First-principles data

Compound; Symmetry; System; Functional; Remark; Result; experiment
Au₅Y₃(101̄0) surface; P6̄2m, No. 189; 18.9-Å-thick slab; DFT-r2SCAN; -; "nearest-neighbor distance averaged over all atoms 2.899 Å; vertical distance between the film's topmost and bottommost nuclei 17.36 Å; minimum distance between any two atoms 2.810 Å"; -
Mg3Pb4Se7; C2/m; (110) surface, 8.0 Å film; DFT-r2SCAN; -; CBM depth below vacuum 3.0 eV; -
Y8ZnAl2; C2/m; (010) surface, 7.6 Å film; r2SCAN+SOC; doubtful: it includes the strain energy of another functional's geometry; γ_surf 1.1 J/m^2; -
NiVBaAs₂; I4̄m2, No. 119; Co_Ni center, substituted fraction x = 1/5; DFT-r2SCAN; -; "mean density of states in a window of roughly ±0.4 eV centred on E_F 0.455 states/eV per atom; spin polarization near E_F 25.65 %; net spin magnetization integrated over the cell 7.797 Bohr magnetons; highest spin magnetic moment among all atomic sites 1.644 Bohr magnetons"; -
IrBa; R3̄m, No. 166; -; SOGGA11; -; "mean density of states in a window of roughly ±0.4 eV centred on E_F 1.199 states/eV per atom; highest spin magnetic moment among all atomic sites 0.000 Bohr magnetons"; -
Rh₃Ir₇(010) surface; C2/m, No. 12; 3.8-Å-thick slab; PET-OMat-S (machine-learned potential); -; γ_surf 2.7 J/m^2; -
In2Al2PSb3; Cm; -; DFT-r2SCAN; -; conduction-band effective mass 0.09 mₑ; -
BaMgIn3; -; (100) film, about 7 Å thick, with Tl for the outermost In; DFT-r2SCAN; -; mean density of states in a window of roughly ±0.2 eV centred on E_F 0.682 states/eV per atom; -
FeHfP(100) surface; Pnma, No. 62; 6.2-Å-thick slab; MS-PBEl; -; theoretical E_gap 0.0 eV; -
PtN₂O₂; R3̄m, No. 166; Ag_Pt center, substituted fraction x = 1/7; r2SCAN+rVV10; -; "unit cell dimension a 3.149 Å; mean distance between the dopant and its 6 nearest neighbours 2.170 Å; change in cell volume per atom 1.370 %"; -
SnBi₂FeO₆(010) surface; P2₁/c, No. 14; 12.0-Å-thick slab; PBEsol+U; -; VBM depth below vacuum 5.0 eV; -
Ag₅PdBa₆; C2/m, No. 12; Pd_Ag[0] center (next to 8 Ba), supercell of 36 atoms; WC; -; mean density of states in a window of roughly ±0.4 eV centred on E_F 0.740 states/eV per atom; -
Sn₃Ge₄Se₂Te₅; Cm, No. 8; -; PBE0-1/3; doubtful; "theoretical width of the largest electronic gap close to E_F 0.976 eV; theoretical energy gap between occupied and unoccupied states 0.976 eV"; -
InAg₂Sr₂; -; (101) surface slab, about 9 Å thick, orientation given in the ordered crystal's axes, with sodium in place of the outermost strontium; DFT-r2SCAN; -; electron work function 2.8 eV; -
InAgMg₂Se₄(010) surface; Cm, No. 8; 4.3-Å-thick slab; DFT-r2SCAN; -; VBM depth below vacuum 6.0 eV; -
CaSr₂O₃; P3̄m1, No. 164; Rb_Sr center, substituted fraction x = 1/8; MS-PBEl; -; "theoretical width of the largest electronic gap close to E_F 3.701 eV; theoretical energy gap between occupied and unoccupied states 0.000 eV"; -
Fe; Fm3̄m, No. 225; -; MACE-MPA-0 (machine-learned potential); -; B_0 64 GPa; Fe (Im-3m): bulk modulus = 160 GPa (approximate)
Rh₂LaSrN₂; P4̄m2, No. 115; V_Sr[0] center, 24-atom simulation cell, with respect to the elemental phases; PET-OMat-S (machine-learned potential); -; E_f 3.5 eV; -
CoRh₂Mo(100) surface; I4/mmm, No. 139; 3.8-Å-thick slab; DFT-r2SCAN; -; γ_surf 2.8 J/m^2; -
Cs₂N₃Br; P4/mbm, No. 127; V_N[0] center (2-fold site), 24-atom simulation cell, with respect to the elemental phases; DFT-PBEsol; -; E_f 0.8 eV; -
Ta2W; -; (110) film, about 9 Å thick ({611} on the underlying cubic axes), with Mo for the outermost W; DFT-r2SCAN; -; mean density of states in a window of roughly ±0.2 eV centred on E_F 0.923 states/eV per atom; -
PdAu9Ag2; P4/mmm; neutral Pd-on-Ag antisite, 24-atom cell; DFT-r2SCAN; doubtful: the cell, or its vacuum, may be too small for this result; mean outward relaxation of the nearest neighbours around the defect -0.014 Å; -
LiAgAl2Se4; I-4; neutral Ag-on-Al antisite (site 1 of 2), 32-atom cell; DFT-HSE06; -; "theoretical width of the largest electronic gap close to E_F 2.379 eV; theoretical energy gap between occupied and unoccupied states 0.000 eV; net spin magnetization integrated over the cell 2 Bohr magnetons; highest spin magnetic moment among all atomic sites 0.231 Bohr magnetons"; -
Pd₃ScCa₂As₄; P4̄m2, No. 115; -; DFT-HSE06; -; mean density of states in a window of roughly ±0.4 eV centred on E_F 0.321 states/eV per atom; -
Sc₂MgN(101̄0) surface; P6₃/mmc, No. 194; 8.3-Å-thick slab; DFT-PBEsol; -; electron work function 3.1 eV; -
VMoSb4; Cm; W substituting for Mo, 1 in 6; DFT-HSE06; -; substitutional energy 0.7 eV; -
Ni₂Fe; P3̄m1, No. 164; -; DFT-r2SCAN; -; "unit cell dimension a 2.490 Å; unit-cell edge length c 6.119 Å"; -
Ni₂CoW₃Ti₆; Cmmm, No. 65; -; EAM (force field); -; B_0 164 GPa; -
Cu₂FeMnTe₄; P4̄2m, No. 111; -; N12; "not the ground state; doubtful: it includes the strain energy of another functional's geometry"; energy relative to the composition-weighted average of MnCu₃Te₄ and MnFe₃Te₄ in their P4̄3m forms 14.44 meV/atom; -
Cu₂Mg₂Ca(110) surface; Cmc2₁, No. 36; 8.1-Å-thick slab; DFT-PBEsol; -; mean density of states in a window of roughly ±0.2 eV centred on E_F 0.565 states/eV per atom; -
Ni₂PtCo₄(112̄0) surface; R3m, No. 160; 6.4-Å-thick slab; DFT-r2SCAN; -; magnetization M 1.4 μ_B/atom; -
ordered Mg₀.₅Zn₀.₅Ga₃; P4/mmm, No. 123; Hᵢ[0] center, 32-atom simulation cell, with respect to the elemental phases; AM05; doubtful: it includes the strain energy of another functional's geometry; E_f 0.6 eV; -